Computed values

compound; case; functional; remark; result
(0001) face of low quartz (α-SiO2), terminated by geminal silanols at 9.7 per nm²; "surface O atom (bonded to H and Si, and to Hf of the adsorbate; donating an H bond to O; 0.1 Å above the adsorbate-free surface's top heavy atom; one of 2 alike) beside intact adsorbed HfCl4, coverage 0.70 per nm²"; r²SCAN on r²SCAN+rVV10 geometries; -; "ground-state QTAIM charge of O -1.48 e; atoms-in-molecules (AIM) charge on O with the core vacancy present and its charge counted -0.91 e; full span of initial-state O 1s XPS shifts within the set of like atoms (highest − lowest) 0.05 eV"
pristine α-Al2O3(0001); "O atom (bonded to C, and to Al of the surface; one of 3 alike) of intact adsorbed W(CO)6, coverage 0.73 per nm²"; r²SCAN on r²SCAN+rVV10 geometries; less sure, as electrons probably drifted into a level that the hole pulls down; "atoms-in-molecules (AIM) charge on O with the core vacancy present and its charge counted -0.75 e; ΔN_Bader of the adsorbate (core-hole state minus ground state, overestimates charge transfer) 0.16"